First-principles data

1. CaLaPt4In2 (space group P-6m2), Pd substituting for Pt (next to 3 Ca, 3 In, 1 La and 4 Pt), 1 in 16: PBEsol substitution energy 0.06 eV
2. WAlO4 (space group Cmmm), Sb substituting for W, 1 in 4: MS2 (remark: doubtful: it includes the strain energy of another functional's geometry) substitution energy 1.61 eV